First-principles data

At the HSE level, the Mg–vacancy complex (MgGa–VO) in beta-Ga2O3 (charge 0, spin 1/2, on the O site with 3 Ga at a mean 1.91 Å and the Ga site with 6 O at a mean 2.00 Å, about C1 symmetry, nucleus: O with 3 Ga at 1.85 to 1.91 Å, 3.47 Å from the atom with the most spin) (remark: this charge is never the stable one) shows a net p spin on the atom (in its PAW sphere) of 0.009 electrons.
At the LAK on r2SCAN geometries level, a Zn atom (bonded to 4 O; 1.74 Å from the defect) at an O vacancy (charge +2; the missing O was bonded to 1 In and 3 Zn; nearest metals Zn at 1.7 Å, In at 2.0 Å, Zn at 2.6 Å, Zn at 3.1 Å and Zn at 3.2 Å) in amorphous indium zinc oxide with an atomic In:Zn ratio of 1:3 (remark: such values missed their lab check; a learned potential made the glass) shows a quadrupole coupling C_Q of ⁶⁷Zn of 14.5 MHz.
According to r2SCAN on r2SCAN+rVV10 geometries, a surface Cl atom (bonded to Si, and to Al of the adsorbate; 0.1 Å below the adsorbate-free surface's top heavy atom) beside intact adsorbed AlCl3 on Cl-covered Si(100)-p(2×1) with all dimers doubly occupied (one Cl per dimer Si) (coverage 0.85 × 10¹⁴ cm⁻²) has a Bader charge of Cl (ground state) of -0.78 e and a Bader charge of Cl (with the core hole, counting its charge) of -0.09 e.
At the r2SCAN+rVV10 level, acetic acid adsorbed on Ru(0001), with a quarter layer of O in hcp hollows (2×2) (coverage 0.99 × 10¹⁴ cm⁻², molecular state) shows a deformation energy of the surface of 0.06 eV, a deformation energy of the adsorbate of 0.18 eV, an interaction energy of the deformed adsorbate and surface of -1.62 eV and a nonlocal dispersion term of the adsorption energy of -0.32 eV.
According to r2SCAN+rVV10, hexafluoroacetylacetone (enol) adsorbed on bare Mo(110) (coverage 0.89 × 10¹⁴ cm⁻², molecular state) has a net Bader charge on the adsorbate of -1.72 e and a work function change on adsorption of -0.12 eV.
At the detailed balance with unit sticking on optB88-vdW//rev-vdW-DF2 level, Hacac on Ir(111) (Hacac: acetylacetone (enol)) (remark: the same calculation in rev-vdW-DF2 missed its lab check on binding energies) shows a log10 of the desorption rate constant in s⁻¹ (200 °C) of 4.1, a log10 of the desorption rate constant in s⁻¹ (300 °C) of 6.7 and a log10 of the desorption rate constant in s⁻¹ (400 °C) of 8.5.
According to r²SCAN, an O atom (neighbours Ga at 1.82 Å (which has 3 O), Zn at 1.89 Å (4 O), Zn at 1.94 Å (4 O); 2.87 Å from the defect) at interstitial H (charge -1; as H on metal; nearest metals Ga at 1.6 Å, Zn at 3.1 Å, Zn at 3.2 Å, Ga at 3.2 Å and Zn at 3.3 Å) in low-density a-InGaZnO4 (ρ = 5.24 g/cm³) (remark: not checked against measurements; a learned potential made the glass; usually not the lowest form at this charge; without the cell's charged background, about 0.2 eV higher per unit of positive charge; with the core hole its sign may differ) has an initial-state O 1s binding-energy shift (relative to its element's mean in the defect-free film) of -0.83 eV and an initial-state O 1s binding-energy shift (relative to the same atom without the defect) of -0.47 eV.
At the PBE0-D3(BJ)//ωB97X-D3(BJ) level, the gas-phase dissociative ionization e⁻ + BCl2(SMe) → BCl(SMe) + Cl⁺ + 2 e⁻ (remark: not checked against measurements) shows a thermochemical threshold energy at 0 K of 17.96 eV.
At the HSE level, oxygen vacancy in amorphous In–Ga–Zn–O (In:Ga:Zn = 1:3:2) (sample #3, 168 atoms) (remark: a learned potential made the glass; not checked against measurements) shows a long-range migration barrier from the deepest site (charge +2) of 1.30 eV.
According to r2SCAN-D4//ωB97X-D3(BJ), the gas-phase ion-pair formation e⁻ + NbOCl → NbCl⁺ + O⁻ + e⁻ (remark: not checked against measurements) has a thermochemical threshold energy at 0 K of 13.35 eV.
At the r2SCAN+rVV10 level, a surface Ru atom (bonded to 6 Al and 4 Ru, and to C and Ga of the adsorbate; 0.2 Å above the adsorbate-free surface's top heavy atom) beside reacted GaMe3 (split into CH3Ga (on Ru), CH3 (on Ru) and CH3 (on Al and Ru)) on bare, unpassivated (110) RuAl (coverage 1.00 × 10¹⁴ cm⁻²) (remark: other products may be lower) shows a shortest bond length Ru-Al of 2.56 Å, a longest bond length Ru-Al of 2.76 Å, a shortest bond length Ru-Ru of 2.82 Å, a longest bond length Ru-Ru of 3.15 Å, a bond length Ru-C (to the adsorbate) of 2.21 Å and a bond length Ru-Ga (to the adsorbate) of 2.47 Å.
At the r2SCAN on r2SCAN+rVV10 geometries level, one CO2 molecule in SiO2 (amorphous, ordinary density, from bond switching) (lowest-energy interstitial site of one cell, centre 2.85 Å from the nearest pristine host atom, shortest contact with the host C···O 2.87 Å) (remark: not checked against measurements; the glass is a bond-switching model) shows a solution energy (from the free gas, negative if bound) of -0.17 eV.
According to r2SCAN-D4//ωB97X-D3(BJ), the gas-phase dissociation CoCl2(NCMe) → CoCl(NCMe) + Cl (NCMe: acetonitrile) (remark: not checked against measurements) has a bond dissociation energy at 0 K of 3.43 eV.
According to ωB97M-V//r2SCAN+rVV10, the reaction PH3 → PH2* + H* (opening one of the surface's Si-Ge bonds) on Si0.5Ge0.5(100)(2×1) at 1 ML H coverage (one H on each dimer atom) (lateral cell area: 1.22 nm²) (remark: r2SCAN+rVV10 missed its lab check on barriers; one random arrangement of the alloy) has an activation barrier (from the adsorbed state) of 1.89 eV and a transition-state energy (relative to the separated reactants) of 1.58 eV.
According to HISS, oxygen-vacancy–chlorine complex near the interface of an amorphous HfO2 film on amorphous In2O3 (0.0 Å deep in a-HfO2, measured from interface 1) (remark: one site in one model; shallow levels aren't counted) has a stable charge across the gap of amorphous In2O3 of 1 e.
According to r2SCAN ΔSCF on r2SCAN+rVV10 geometries, an O atom (in Cl3OW; bonded to W, and to Si of the surface) of reacted WOCl4 (split into Cl3OW (on Ni and Si) and Cl (on Si)) on clean NiSi(010) (Pnma setting, b the shortest axis) (coverage 0.89 × 10¹⁴ cm⁻²) (remark: its lab check passed, but had no case like this; the thin slab distorts; the surface is metastable, as it has a lower form; other products may be lower) has a core-level O 1s binding energy (from the Fermi level, calibrated to one measured line) of 530.71 eV.
At the r2SCAN on r2SCAN+rVV10 geometries level, an isolated slab with 3 metal-atom layers built from bulk ferroelectric Pca21 HfO2 in the (111) orientation (polar axis [001], substitutions of 2 F for one O, 4 per side per 45 Å², surfaces named by the polarization before relaxation) (remark: not checked against measurements; the film left that phase as it relaxed, and what it became depends on the search) shows an excess energy per surface area (mean of both faces, relative to the crystal and free HF and H2O at 0 K) of -1.100 J/m², an energy relative to the bulk monoclinic (P21/c) phase and free HF and H2O at 0 K of -452.5 meV per cation, an energy change from the bare film (per O replaced by 2 F, taking up HF and giving off H2O, negative if favorable) of -1.772 eV and a vacuum level at the polarization's positive face minus that at its negative face of 0.42 eV.
At the scalar-relativistic MP2 level, the isolated neutral Mo–Ru diatomic system (lowest state found, E(AB) − E(A) − E(B)) (remark: not checked against measurements) shows an interaction energy (1 Å apart) of 178.1 eV, an interaction energy (1.2 Å apart) of 59.96 eV and an interaction energy (1.3 Å apart) of 32.41 eV.
According to HSE06 on r2SCAN geometries, an O atom (neighbours Ga at 1.81 Å (which has 4 O), In at 1.98 Å (4 O); 2.3 Å from the defect) at an O vacancy (charge +1; the missing O was bonded to 2 In and 1 Ga; nearest metals Ga at 1.9 Å, In at 2.1 Å, In at 2.7 Å, Ga at 3.5 Å and Ga at 3.5 Å) in amorphous indium gallium oxide with an atomic In:Ga ratio of 1:2 (remark: not checked against measurements; a learned potential made the glass; this form is never the stable one in HSE06) has an isotropic ¹⁷O hyperfine coupling of -24.4 MHz, a principal ¹⁷O hyperfine value (smallest in size) of -17.9 MHz, a principal ¹⁷O hyperfine value (middle in size) of -18.1 MHz and a principal ¹⁷O hyperfine value (largest in size) of -37.2 MHz.
At the scalar-relativistic CCSD(T) level, the isolated neutral N–Ti diatomic system (lowest electronic state found, classical scattering, repulsive part of the potential, vs. center-of-mass energy) (remark: not checked against measurements) shows a momentum-transfer cross section (at 100 eV) of 1.94 Å², a momentum-transfer cross section (at 300 eV) of 1.16 Å², a momentum-transfer cross section (at 1000 eV) of 0.527 Å² and a momentum-transfer cross section (at 3000 eV) of 0.211 Å².
According to HSE06 on r2SCAN geometries, an O atom (bonded to 2 In and 2 Ga; 3.69 Å from the defect) at an O vacancy (charge 0; the missing O was bonded to 3 In and 1 Zn; nearest metals In at 1.7 Å, In at 2.1 Å, Zn at 2.3 Å, In at 2.4 Å and Zn at 3.3 Å) in amorphous InGaZnO_x (In/Ga/Zn molar ratio 4/1/1) (remark: such values missed their lab check; a learned potential made the glass; it may ionize in a larger cell) has a quadrupole coupling C_Q of ¹⁷O of 3.76 MHz.
At the optB86b-vdW on r2SCAN geometries level, substitutional Al on the C site (AlC) in TaC (Fm-3m) (Δμi ≤ 0 and vacancy E_f ≥ 0 as the only bounds on the rich limits, no limits from other compounds) (remark: not checked against measurements) shows a solution energy (Ta-rich, Al from bulk Al) of 5.00 eV and a solution energy (C-rich, Al from bulk Al) of 5.60 eV.
According to scalar-relativistic r2SCAN, a system of two uncharged Cu atoms in free space (most stable electronic state found) has an energy of the next electron configuration found above the lowest (1.2 Å apart) of 0.29 eV, an energy of the next electron configuration found above the lowest (1.3 Å apart) of 0.56 eV and an energy of the next electron configuration found above the lowest (1.4 Å apart) of 0.94 eV.
At the B2GP-PLYP-D3(BJ)//ωB97X-D3(BJ) level, the gas-phase dissociation InMe(O2CH) → In(O2CH) + CH3 (remark: not checked against measurements) shows a bond dissociation energy at 0 K of 0.61 eV.
At the DFT-LDA level, polar orthorhombic (Pca21) Hf0.5Zr0.5O2 with Mg on 3.12% of the cation sites and compensating vacancies on 1.56% of the O sites ((001)-oriented film at -2% epitaxial strain, biaxial, one Zr16Hf15MgO63 special quasirandom structure, uniform switching through the Pbcm phase, oxygen ions passing through the cation planes) (remark: the same calculation in r2SCAN+rVV10 missed its lab check; real films switch at far lower fields) shows an intrinsic coercive field from the path's steepest slope (forward) of 19.3 MV/cm and an intrinsic coercive field from the path's steepest slope (backward) of 19.4 MV/cm.
According to GGA-PBEsol, Mg and Ge co-doped wurtzite AlN (25% and 25% of cation sites, respectively) (zero stress, one Al24Mg12Ge12N48 special quasirandom structure (SQS), single-domain) (remark: the same calculation in r2SCAN+rVV10 missed its lab check) has a piezoelectric constant d33 of 6.0 pm/V, a piezoelectric constant d31 of -2.6 pm/V, a piezoelectric constant d15 of -3.7 pm/V and a piezoelectric constant d33,f of a clamped film (along c) of 4.33 pm/V.
According to TASK on r2SCAN geometries, diamond (space group Fd-3m) doped with 0.781 at.% substitutional nitrogen on carbon sites (1.4×10²¹ atoms/cm³) (periodically repeated neutral impurity with 3m point symmetry, at the pure host's r2SCAN lattice constants, SOC not included) (remark: not checked against measurements) has a calculated mean energy of the minority-spin impurity band in the gap (above the valence band edge) of 4.07 eV, a calculated bottom of the minority-spin impurity band in the gap (above the valence band edge) of 3.71 eV, a calculated top of the minority-spin impurity band in the gap (above the valence band edge) of 4.31 eV, a filling of the minority-spin impurity band in the gap of 0.0 %, a share on N of the minority-spin impurity band in the gap of 17 % and a share on N's neighbors of the minority-spin impurity band in the gap of 38 %.
At the r2SCAN + T-matrix and Boltzmann transport level, substitutional As on the In site (AsIn) in cubic In2O3 (1 × 10²⁰ cm⁻³ defects in the +2 charge state on S6 indium sites, excluding phonon scattering by free carriers) (remark: this method missed its lab check on dopants that give free carriers; the defect's scattering is probably a little low) shows a mean phonon-defect scattering rate from the force-constant change alone (0.5 THz) of 0.010 ns⁻¹, a mean phonon-defect scattering rate from the force-constant change alone (1 THz) of 0.16 ns⁻¹, a mean phonon-defect scattering rate from the force-constant change alone (1.5 THz) of 0.87 ns⁻¹, a mean phonon-defect scattering rate from the force-constant change alone (2 THz) of 3.2 ns⁻¹, a mean phonon-defect scattering rate from the force-constant change alone (3 THz) of 33 ns⁻¹ and a mean phonon-defect scattering rate from the force-constant change alone (4 THz) of 74 ns⁻¹.
At the r²SCAN level, the Si–H complex (Si_Ge–H_i) in diamond-cubic Ge (at the measured lattice, charge -1, C3v symmetry, local vibrational mode: the 2nd highest of 3, a bend or wag of H across its bond to Si, 2-fold degenerate) (remark: the cell may be too small) shows an isotope shift of the harmonic wavenumber (D in place of the defect's H) of -234.3 cm-1 and a harmonic H/D wavenumber ratio (D in place of the defect's H) of 1.401.
At the PBE0-D3(BJ)//ωB97X-D3(BJ) level, the gas-phase dissociative electron attachment e⁻ + BEtCl2 → BEtCl⁻ + Cl (remark: not checked against measurements) shows a thermochemical threshold energy at 0 K of 4.64 eV.
According to ωB97M-V/SMD//B3LYP-D4 with no outer waters, aqueous [Cu(C6H15NO3)(H2O)]⁺ (roughly tetrahedral, singlet, ligand bound by 2 alcohol OH and 1 amine N, protonated at alcohol O and coordinated alcohol O ×2; ligand, in any protonation state: triethanolamine) has an intrinsic atomic orbital charge on Cu of 0.72 e, an intrinsic atomic orbital charge on the triethanolamine ligand of 0.27 e, an intrinsic atomic orbital charge on the water ligand of 0.02 e and an intrinsic atomic orbital charge on the most positive H of 0.425 e.
According to rev-vdW-DF2, the Ga_Ni substitutional defect 0.7 Å beneath the Ni-terminated (100) surface of δ-Ni2Si (off-site relaxation of Ga, indices for a cell with b < a < c) (remark: this method missed its lab check on pure metals; the clean slab may be magnetic) has a substitution energy (Ga taken from gaseous GaH3 minus 3/2 H2, Ni returned to ferromagnetic solid Ni) of -1.53 eV.